r2SCAN + harmonic transition-state theory predicts that a normal near-interfacial Ge-Ge bond in a nitrided-GeO₂-on-Ge structure ((001) orientation) (1.1 Å into the Ge from interface 2, total charge 0, reaction: among the atoms of Ge-Ge + H2O, a step that breaks Ge-Ge and O-H and forms Ge-H and Ge-H) (remark: one path at one site in one model; a more direct path may be much lower; only H's modes are counted; no tunnelling; not checked against measurements) has a kH/kD for the forward reaction at 125 °C of 5.1, a kH/kD for the forward reaction at 400 °C of 2.7, a factor by which the reverse reaction is faster with hydrogen than with deuterium at 125 °C of 1.8 and a factor by which the reverse reaction is faster with hydrogen than with deuterium at 400 °C of 1.6.

LAK ΔSCF on r2SCAN geometries predicts that a Zn atom (neighbours O at 1.91, 1.95, 2.05 and 2.22 Å; nearest metal Ga at 2.90 Å) in amorphous InGaZnO_x (In/Ga/Zn molar ratio 2/1/3) (quenched structure 2, no defects) (remark: not checked against measurements; a learned potential made the glass) has a ΔEB(Zn 2p) with respect to the pristine-film Zn average of 0.90 eV.

HSE06 ΔSCF on r2SCAN+rVV10 geometries gives an S atom (bonded to 3 O and C) of intact adsorbed MeSO3H on HfO₂(1̄11) (monoclinic, hydroxylated, 2.3 terminal OH nm⁻² + 2.3 bridging OH nm⁻²) (areal coverage of 0.76 per square nanometer) (remark: not checked against measurements; at best metastable, as a reacted form is lower) an EB(S 2p3/2) − EB(S 2p3/2, S bonded to 3 O and C in gas-phase MeSO3H) of 0.30 eV.

PBEsol on rescaled r2SCAN geometries predicts that interstitial N in Ru₂Al₃ (space group I4/mmm) (at 1 bar N₂, assuming no compound formation) (remark: not checked against measurements) has a log₁₀ ceq (dissolved N atoms per host atom, T = 100 °C) of -8.3, a log₁₀ ceq (dissolved N atoms per host atom, T = 400 °C) of -6.8 and a log₁₀ ceq (dissolved N atoms per host atom, T = 800 °C) of -6.1.